formula  symmetry  case  functional  hydrogen–indium separation (2 closest In atoms neighbouring H or its initial position) [Å]  H···In contact distance for the 3rd to 4th closest of the In atoms adjacent to H or to its site before relaxation [Å]
cubic InAs  F-43m  H dopant on an As site (HAs), uncharged defect, hydrogen relaxed away from the ideal site, effectively an interstitial with an adjacent vacancy  r2SCAN  2.03  3.36